Within r2SCAN+rVV10, K2SmP2S7 (#5) is found to have an electron DOS effective mass of 2.4 m0, a conduction band effective density of states Nc at 300 K of 9.1e+19 cm^-3, an energy separation between the two lowest conduction bands of 0.12 eV, a hole effective mass mh* of 1.6 m0, a density-of-states mass md* for holes of 3.0 m0 and an effective density of states in the valence band at 300 K of 1.3e+20 cm^-3.
C20H14CdO10 (#2) was studied in r2SCAN+rVV10, where its EFG Vzz (Cd) equals 10.7 ×10²¹ V/m² and its asymmetry parameter η of the Cd EFG tensor equals 0.47.
Sr3FeSbO7 (I4mm) was studied in r2SCAN+U, where its bulk modulus B equals 120 GPa.
NH4CoPO4·H2O (Pmn21) was studied in r2SCAN+U+rVV10, where its EFG Vzz (N) equals 0.99 ×10²¹ V/m², its asymmetry parameter η of the N EFG tensor equals 0.87, its magnitude of the N quadrupole coupling constant equals 0.489 MHz, its highest NQR transition frequency for N equals 0.473 MHz, its EFG Vzz (Co) equals 10.1 ×10²¹ V/m² and its asymmetry parameter η of the Co EFG tensor equals 0.38.
TlAcGeS4 (#11) was studied in r2SCAN+rVV10 shifted to the HSE06 gap, where its direct optical absorption onset E_onset at 1 μm⁻¹ equals 3.44 eV, its computed E_onset − Eg equals 0.49 eV, its direct optical absorption onset E_onset at 10 μm⁻¹ equals 3.97 eV, its absorption coefficient at 589 nm from direct transitions equals 0.00 per μm and its maximum theoretical PV efficiency for a 0.5-micrometer-thick absorber (direct absorption only) equals 1.5 %.
Within r2SCAN, Sr13Al6Si8O (C2/m) is found to have a computed E_gap of 0.00 eV.
La3FeBi (#160) was studied in r2SCAN+rVV10, where its imaginary part of the interband dielectric function at 0.5 eV equals 21, its imaginary part of the interband dielectric function at 0.75 eV equals 21, its imaginary part of the interband dielectric function at 1 eV equals 24, its imaginary part of the interband dielectric function at 1.25 eV equals 18, its imaginary part of the interband dielectric function at 1.5 eV equals 18 and its imaginary part of the interband dielectric function at 2 eV equals 18.
Ni2HfGa (Fm-3m) was studied in r2SCAN, where its real part of the relative permittivity at 633 nm equals 7.4 and its Im(ε) at 633 nm equals 17.